DFT results

1. Mo (molybdenum) (Im-3m), brittle cleavage on a (100) plane containing an interstitial boron layer, boron sheet concentration 2.52/nm², equivalent to 1 in every 4 primitive planar cells, neutral supercell, split at an interlayer distance of 1.58 Å: r²SCAN (remark: r2SCAN probably overstates the clean faces' magnetism) traction at a rigid opening displacement of 2.2 Å 11.2 GPa